{"formula": "InGaZnO4 (amorphous, quench rate = 3 K/ps)", "case": "O atom (bonded to 3 In and 1 Ga; 3.07 Å from the defect) at an O vacancy holding one H (charge +1; as H on metal; the missing O was bonded to 2 In and 1 Zn; nearest metals Zn at 2.1 Å, In at 2.1 Å, In at 2.1 Å, Ga at 3.0 Å and Zn at 3.5 Å)", "xc": "LAK on r²SCAN geometries", "remark": "such values missed their lab check; a learned potential made the glass", "NQCC C_Q for ¹⁷O [MHz]": 2.01}